When Al(CH3)2Cl adsorbed on Al/Ir-terminated IrAl(110) is calculated with detailed balance with unit sticking on RPBE//rev-vdW-DF2 (remark: the same calculation in rev-vdW-DF2 missed its lab check on binding energies), the log10 of the desorption rate constant in s⁻¹ at 200 °C is 10.0, the log10 of the desorption rate constant in s⁻¹ at 300 °C is 11.4 and the log10 of the desorption rate constant in s⁻¹ at 400 °C is 12.4. When SiFI3/t-WSi2(112) (Si-terminated) is calculated with detailed balance with unit sticking on r2SCAN+rVV10//rev-vdW-DF2 (remark: the same calculation in rev-vdW-DF2 missed its lab check on binding energies), the log10 of the desorption rate constant in s⁻¹ at 200 °C is 9.8, the log10 of the desorption rate constant in s⁻¹ at 300 °C is 11.0 and the log10 of the desorption rate constant in s⁻¹ at 400 °C is 11.8. When CH3CH(CH3)OH on Mo(110) is calculated with detailed balance with unit sticking on optB88-vdW//rev-vdW-DF2 (remark: the same calculation in rev-vdW-DF2 missed its lab check on binding energies), the log10 of the desorption rate constant in s⁻¹ at 200 °C is 5.9, the log10 of the desorption rate constant in s⁻¹ at 300 °C is 7.8 and the log10 of the desorption rate constant in s⁻¹ at 400 °C is 9.1. We ran detailed balance with unit sticking on rev-vdW-DF2 on Al(CH2CHCH2)Cl2 on Al/Rh-terminated RhAl(110) (remark: this method missed its lab check on binding energies) and found that its log10 of the desorption rate constant in s⁻¹ at 200 °C is -7.6, its log10 of the desorption rate constant in s⁻¹ at 300 °C is -3.0 and its log10 of the desorption rate constant in s⁻¹ at 400 °C is 0.2. When Cl adatom on the Si-terminated (10-12) surface of NbSi2 is calculated with detailed balance with unit sticking on RPBE//rev-vdW-DF2 (remark: the same calculation in rev-vdW-DF2 missed its lab check on binding energies), the log10 of the desorption rate constant in s⁻¹ at 200 °C is -19.4, the log10 of the desorption rate constant in s⁻¹ at 300 °C is -13.5 and the log10 of the desorption rate constant in s⁻¹ at 400 °C is -9.4. When SiI2 adsorbed at the Si-terminated (011) face of MnP-structured RhSi, with axes b < a < c is calculated with detailed balance with unit sticking on RPBE//rev-vdW-DF2 (remark: the same calculation in rev-vdW-DF2 missed its lab check on binding energies; some starts fell apart, so it may be short-lived), the log10 of the desorption rate constant in s⁻¹ at 200 °C is -2.5, the log10 of the desorption rate constant in s⁻¹ at 300 °C is 0.9 and the log10 of the desorption rate constant in s⁻¹ at 400 °C is 3.3. We ran detailed balance with unit sticking on rev-vdW-DF2 on Al(CH3)F2 on W(110) (remark: this method missed its lab check on binding energies; some starts fell apart, so it may be short-lived) and found that its log10 of the desorption rate constant in s⁻¹ at 200 °C is -1.7, its log10 of the desorption rate constant in s⁻¹ at 300 °C is 1.6 and its log10 of the desorption rate constant in s⁻¹ at 400 °C is 3.8. We ran detailed balance with unit sticking on r2SCAN+rVV10//rev-vdW-DF2 on SiH3OC(CF3)(CHC(CF3)(O)) adsorbed on Cu(111) (remark: the same calculation in rev-vdW-DF2 missed its lab check on binding energies) and found that its log10 of the desorption rate constant in s⁻¹ at 200 °C is 2.9, its log10 of the desorption rate constant in s⁻¹ at 300 °C is 5.7 and its log10 of the desorption rate constant in s⁻¹ at 400 °C is 7.5. We ran detailed balance with unit sticking on r2SCAN+rVV10//rev-vdW-DF2 on SiBr2Cl2 adsorbed on the Si-terminated HfSi(210) surface (b < c < a) (remark: the same calculation in rev-vdW-DF2 missed its lab check on binding energies) and found that its log10 of the desorption rate constant in s⁻¹ at 200 °C is 8.5, its log10 of the desorption rate constant in s⁻¹ at 300 °C is 9.9 and its log10 of the desorption rate constant in s⁻¹ at 400 °C is 10.8. When HCHO adsorbed on Ir(211) is calculated with detailed balance with unit sticking on r2SCAN+rVV10//rev-vdW-DF2 (remark: the same calculation in rev-vdW-DF2 missed its lab check on binding energies), the log10 of the desorption rate constant in s⁻¹ at 200 °C is -4.1, the log10 of the desorption rate constant in s⁻¹ at 300 °C is -0.4 and the log10 of the desorption rate constant in s⁻¹ at 400 °C is 2.1. When adsorbed SiI3OH on Si-terminated Mo5Si3(110) is calculated with detailed balance with unit sticking on rev-vdW-DF2 (remark: this method missed its lab check on binding energies), the log10 of the desorption rate constant in s⁻¹ at 200 °C is 8.0, the log10 of the desorption rate constant in s⁻¹ at 300 °C is 9.7 and the log10 of the desorption rate constant in s⁻¹ at 400 °C is 10.9. When SiH3F adsorbed on the Si-terminated C54 TiSi2(111) surface is calculated with detailed balance with unit sticking on r2SCAN+rVV10//rev-vdW-DF2 (remark: the same calculation in rev-vdW-DF2 missed its lab check on binding energies; some starts fell apart, so it may be short-lived), the log10 of the desorption rate constant in s⁻¹ at 200 °C is 10.7, the log10 of the desorption rate constant in s⁻¹ at 300 °C is 11.5 and the log10 of the desorption rate constant in s⁻¹ at 400 °C is 12.0. When HCN on Hf/N-terminated HfN(100) is calculated with detailed balance with unit sticking on r2SCAN+rVV10//rev-vdW-DF2 (remark: the same calculation in rev-vdW-DF2 missed its lab check on binding energies; the program warned about an electronic state), the log10 of the desorption rate constant in s⁻¹ at 200 °C is -6.5, the log10 of the desorption rate constant in s⁻¹ at 300 °C is -2.4 and the log10 of the desorption rate constant in s⁻¹ at 400 °C is 0.4. When SiH3F adsorbed on Ni-terminated δ-Ni2Si(100) (axes b < a < c) is calculated with detailed balance with unit sticking on RPBE//rev-vdW-DF2 (remark: the same calculation in rev-vdW-DF2 missed its lab check on binding energies), the log10 of the desorption rate constant in s⁻¹ at 200 °C is 4.1, the log10 of the desorption rate constant in s⁻¹ at 300 °C is 6.2 and the log10 of the desorption rate constant in s⁻¹ at 400 °C is 7.6. We ran detailed balance with unit sticking on RPBE//rev-vdW-DF2 on CH2NCCH adsorbed on Ni/Si-terminated NiSi(111) (remark: the same calculation in rev-vdW-DF2 missed its lab check on binding energies) and found that its log10 of the desorption rate constant in s⁻¹ at 200 °C is -6.8, its log10 of the desorption rate constant in s⁻¹ at 300 °C is -2.1 and its log10 of the desorption rate constant in s⁻¹ at 400 °C is 1.1. We ran detailed balance with unit sticking on rev-vdW-DF2 on CH3CH2CH3 on a ScSi(010) surface terminated by both Sc and Si atoms (indexed with c < a < b) (remark: this method missed its lab check on binding energies; the program warned about an electronic state) and found that its log10 of the desorption rate constant in s⁻¹ at 200 °C is 11.3, its log10 of the desorption rate constant in s⁻¹ at 300 °C is 12.1 and its log10 of the desorption rate constant in s⁻¹ at 400 °C is 12.6.